Simulation summary

Within HSE06, a regular Si–O bond near the interface in a HfO2/SiO2/Si(110) stack (1.0 Å into the amorphous SiO2 from interface 1, the upper (110) face of Si against SiO2, total charge 0, reaction: among the atoms of Si-O + H2, a step that breaks H-H and forms O-H and Si-H) (remark: one path at one site in one model; may include a change elsewhere in the stack; not checked against measurements) is found to have a ΔEFS vs. neutral site + H2(g) of 1.79 eV.